First-principles data

Fluorine at the nitrogen position in BN (space group F-43m, cubic) (neutral) was studied in DFT-PBEsol (remark: from a small supercell, whose images affect the defect strongly; rough, as a distortion around the defect is nearly unstable), where its stretching force constant between F and B (the nearest B) equals -2.8 eV/Å² and its stretching force constant between F and B (the 2nd to 4th nearest B) equals -2.3 eV/Å².